We ran r²SCAN on Th3YC3O (Pm-3m, No. 221) and found that its density is 9.67 g cm⁻³, its formation energy with respect to competing phases is 60 meV/atom, its atomization energy per atom is 7.06 eV/atom and its DOS at the Fermi level is 0.34 per eV per atom.